DFT results

crystal & space group & functional & result \\
\hline
tetragonal Mg$_{2}$Au$_{2}$Sn intermetallic & P4/mbm & r2SCAN & permittivity at 633 nm (ε1) -21; permittivity at 633 nm (ε2) 22 \\
Ca4ScTe5 & I4/mmm & r2SCAN+rVV10 & shear modulus 29.6 GPa; Young's modulus 73.0 GPa; Poisson ratio 0.23; density 4.62 g/cm³; hydrostatic bulk modulus 45.6 GPa; universal anisotropy index 0.83 \\
monoclinic C$_{7}$H$_{5}$Cl$_{3}$O & P2$_{1}$/c & r2SCAN+rVV10 & distance to the next valence band 0.00 eV \\
SrAuSbSe3 & P21/m & r2SCAN+rVV10 & quadrupole coupling size (Sb) 196 MHz; highest NQR line (Sb) 58.5 MHz \\